Computed values

| Formula | Case | Method | Remark | Result |
|---|---|---|---|---|
| reaction Ru(CH2CHCHCH2)(PhEt)* → Ru(CH2CHCHCH2)* + PhEt* on Ru(0001) precovered with 7.5 CO per nm² | 1.59 nm² cell, PhEt: ethylbenzene | rev-vdW-DF2 | this method missed its lab check on clean surfaces' barriers; an adsorbate's ring lies on the surface, and has nearly left its metal; an adsorbed state may be short-lived | forward activation barrier from the adsorbed reactant 0.34 eV |
| the reaction Rh(hfac)(CO)2* → Rh(CO)2* + hfac* on Rh(111) precovered with 5.7 NH per nm² | 1.57 nm² cell, hfac: hexafluoroacetylacetonate | r2SCAN+rVV10//rev-vdW-DF2 | the same calculation in rev-vdW-DF2 missed its lab check on clean surfaces' barriers; the barrier may be too high, as the path starts above the reactants' lowest state; the slab's lower magnetic state isn't used | forward activation barrier from the adsorbed reactant 2.39 eV; E$_a$,app (from the gas-phase reactant) -0.96 eV; difference in gas-referenced transition-state energy between the covered and clean surfaces (covered − clean) 2.40 eV |
| the reaction Mo(C6H6)2* → Mo(C6H6)* + C6H6* on Mo(321) | - | r2SCAN+rVV10//rev-vdW-DF2 | the same calculation in rev-vdW-DF2 missed its lab check; an adsorbate's ring lies on the surface, and has nearly left its metal; close to its periodic image, so may depend on the cell's size; the barrier may be too low, as DFT didn't follow the whole path; DFT didn't follow the whole path; an earlier saddle may be higher | forward activation barrier from the adsorbed reactant 0.06 eV |
| elementary step CH$_3$OH* → CH$_3$* + OH* over Ir(211) in the presence of 1.8 preadsorbed CH$_2$CHCH$_2$ species per nm² | periodic surface cell of 1.09 square nanometres | rev-vdW-DF2 | this method missed its lab check on clean surfaces' barriers | forward activation barrier from the adsorbed reactant 1.45 eV; E$_a$,rev (from separately adsorbed products) 2.54 eV; E$_a$,app (from the gas-phase reactant) 0.71 eV; difference in gas-referenced transition-state energy between the covered and clean surfaces (covered − clean) 0.15 eV |